Calculated properties

1. the aqueous cleavage of the Sn-O bond of Sn(OH)3-OZn(OH)(H2O)2 (a cluster model of an oxide of In, Ga, Zn or Sn, such as IGZO or ITO) by oxalic acid, 3 further explicit waters, etchant at 1 mol/L, an alternative to the lowest path found, a path on which the metal first binds the new group: ωB97M-V/C-PCM//B3LYP-D4 (remark: this method missed its lab check; the metal has fewer neighbors than in many solids, so may react far more easily than its film; the metal may hold too few waters; ωB97M-V's barriers on metals are below measured ones; forms with a further bridge, which can be much lower, were left out) Gibbs energy barrier at 25 °C (largest rise from the reactants or any minimum reached first) 49.9 kJ/mol
2. amorphous mixed oxide of indium, gallium and zinc in the atomic proportions 3:2:1, O atom (neighbours Zn at 1.93 Å (which has 4 O), Zn at 1.96 Å (5 O), Zn at 1.97 Å (4 O), In at 2.08 Å (5 O)), sample 3, generated by quenching, no defect introduced, smeared by 1 eV, energy axis anchored to the peak position measured for ZnO: r²SCAN with half a core hole (remark: not checked against measurements; a learned potential made the glass) peak cross-section of the O K-edge absorption (1st of 3 peaks) 1.13 Mb, peak cross-section of the O K-edge absorption (2nd of 3 peaks) 0.98 Mb, peak cross-section of the O K-edge absorption (3rd of 3 peaks) 0.41 Mb
3. W [Im-3m], fluorine atoms randomly occupying tungsten lattice sites, concentration of 3.0 per 100 host sites: DFT-PBEsol (remark: many defects may have changed form on relaxing) density of states at the Fermi level 0.46 states/(eV atom)
4. the gas-phase abstraction B(CH3)3 + Cl → B(CH2)(CH3)2 + HCl: PBE0-D3(BJ)//ωB97X-D3(BJ) (remark: the same calculation in ωB97M-V missed its lab check on activation energies; the saddle lies below the separated products; a lower saddle may exist) activation enthalpy at 298 K (from separated reactants, doublet path) -38.2 kJ/mol
5. SiH2I2 adsorbed on Si-terminated IrSi(011) (axes b < a < c) precovered with 4.4 PF3 per nm², 1.57 nm² surface supercell: rev-vdW-DF2 (remark: this method missed its lab check on clean surfaces) adsorption energy (negative if bound) -0.36 eV
6. gaseous MgCp(CF3), name: (cyclopentadienyl)(trifluoromethyl)magnesium: PBE0-D3(BJ)//ωB97X-D3(BJ) (remark: not checked against measurements) vertical ionization energy 9.30 eV, adiabatic ionization energy 8.87 eV, adiabatic electron affinity 0.50 eV, anion vertical detachment energy 1.27 eV
7. GaN(10-10) (clean surface), C atom (in CH3AlCl; bonded to 3 H and Al) of reacted AlMe2Cl (split into CH3AlCl (on Ga and N) and CH3 (on Ga)), surface coverage 1.01 nm⁻²: r²SCAN+rVV10 (remark: other products may be lower) bond length C-H 1.09 Å, bond length C-Al 1.94 Å, height above the adsorbate-free surface's top heavy atom 3.1 Å
8. 2H-MoSe2 (P63/mmc) with F on 6.25% of the Se sites (2.0×10²¹ cm⁻³), bulk layered crystal, periodic array of neutral dopants, at the undoped r2SCAN+rVV10 lattice, site symmetry m, no spin-orbit coupling: LAK on r²SCAN+rVV10 geometries (remark: not checked against measurements; another form is close in energy, and other methods may prefer it) shift on doping of the fourth-lowest level into which the conduction band edge splits (majority spin) 0.092 eV, spectral weight of the fourth-lowest level into which the conduction band edge splits (majority spin) 18 %, shift on doping of the fifth-lowest level into which the conduction band edge splits (majority spin) 0.224 eV, spectral weight of the fifth-lowest level into which the conduction band edge splits (majority spin) 23 %
9. gas-phase oxidative addition Ru(Me-amd)2(CO) + Si2H6 → Ru(Me-amd)2(SiH3)2(CO), Me-amd: N,N'-dimethylacetamidinate: transition-state theory with Eckart tunneling on PBE0-D3(BJ)//ωB97X-D3(BJ) (remark: the same calculation in ωB97M-V missed its lab check on rates; overstated, as the saddle lies below the reactants; may be far slower at low pressure) log10 of the rate constant in cm³ molecule⁻¹ s⁻¹ (100 °C, high-pressure limit) -13.5, log10 of the rate constant in cm³ molecule⁻¹ s⁻¹ (200 °C, high-pressure limit) -13.8, log10 of the rate constant in cm³ molecule⁻¹ s⁻¹ (300 °C, high-pressure limit) -14.0, log10 of the rate constant in cm³ molecule⁻¹ s⁻¹ (400 °C, high-pressure limit) -14.2
10. O vacancy in the near-interface region of amorphous Al2O3 on a single WSe2 layer, 5.8 Å inside amorphous Al2O3 from interface 1, site coordinated by 4 Al, Fermi level at the valence band maximum of single-layer WSe2, relative to O2 molecules: HSE06+D3(BJ) (remark: one site in one model; not checked against measurements) formation energy (charge +1) 5.32 eV, formation energy (charge 0) 6.58 eV
11. clean Si0.5Ge0.5(100)-p(2×2) with buckled dimers, surface Ge atom (bonded to 2 Si and Ge, and to Zr of the adsorbate; 0.2 Å below the adsorbate-free surface's top heavy atom; one of 2 alike) beside intact adsorbed ZrCl4, surface coverage 0.82 nm⁻²: r²SCAN ΔSCF on r²SCAN+rVV10 geometries (remark: its lab check passed, but had no case like this; one random arrangement of the alloy; a 3p hole stands in for the 3d one) core-level Ge 3d5/2 binding energy (from the vacuum level of the adsorbate-free surface, calibrated to one measured line) 33.46 eV, core-level Ge 3d5/2 binding-energy shift (relative to the substrate's own line) -0.46 eV, initial-state part of the Ge 3d5/2 shift (relative to the substrate's own line) -0.44 eV, final-state (screening) part of the Ge 3d5/2 shift (relative to the substrate's own line) -0.02 eV
12. product complex of the gas-phase protolysis Rh(EtCp)(cod) + HI → Rh(cod)I + EtCpH, singlet; EtCpH: 1-ethylcyclopentadiene, cod: 1,5-cyclooctadiene: ωB97X-D3(BJ) Rh-C distance (bond that the reaction breaks) 2.15 Å, Rh-C Mayer bond order (bond that the reaction breaks) 2.31, H-I distance (bond that the reaction breaks) 2.74 Å, H-I Mayer bond order (bond that the reaction breaks) 0.00, Rh-I distance (bond that the reaction forms) 2.72 Å, Rh-I Mayer bond order (bond that the reaction forms) 0.79